r2SCAN run on Ir1 Li1 Mg1 Zn1 (space group F222) (remark: doubtful: the cell and its end members may not have kept one structure) finished: mixing energy relative to MgIrZn2 and MgIrLi2 in the I4/mmm structure = -50.74 meV per atom
HSE06 run on Ba2 F6 Ni1 (0001) (space group P-3m1), film thickness 9.0 Å finished: magnetic moment per atom = 0.22 Bohr magnetons per atom
HISS run on Au1 Ir2 Zn3 (space group P4/mmm) finished: DOS within ~0.2 eV of EF = 0.188 states/eV per atom
PET-OMat-S+D3(BJ) (machine-learned potential) run on S1 Se1 Zr1 (space group P2/m) finished: mean atomic volume = 23.2 A^3/atom
HSE06 run on Co3 Fe2 Ni2 (space group Cm) finished: calculated energy gap = 0.00 eV
HSE06 run on Ba3 Mg1 O1 (space group Pm-3m), zinc at the magnesium position (Zn_Mg), 1 out of 8 (remark: doubtful: it includes the strain energy of another functional's geometry) finished: substitution energy E_sub = -0.01 eV
LDA run on Mg1 Se2 Te2 Zn3 (space group Cm), phosphorus at the tellurium position (P_Te) (next to 2 Mg and 2 Zn), dopant: P, 8.33% finished: calculated width of the largest electronic gap close to EF = 0.307 eV, calculated HOMO-LUMO energy gap ΔEHL = 0.000 eV
PBEsol run on RuIr8 (space group I4/mmm), (110) surface, 11.5 Å film finished: E_vac − EF = 5.61 eV
r2SCAN run on SrFeCr2O8 (space group P-3), F substituting for O (1-fold site), 1 in 24 finished: DOS within ~0.4 eV of EF = 0.225 states/eV per atom, spin polarization ratio near the Fermi energy = -55.34 %, M_tot per cell = 15 μ_B, maximum local spin moment = 3.775 μ_B
HSE06 run on Al2 In3 P3 Sb2 (010) (space group Cm), film thickness 6.3 Å finished: electron affinity χ = 4.55 eV
HSE12 run on CaZnGa3 (space group I-4m2), (100) surface, 4.2 Å film finished: E_vac − EF = 3.72 eV
HSE06@PBE run on Bi1 Sb1 Te3 (space group P21/m), 2D sheet, 2-layer finished: ionization potential = 5.07 eV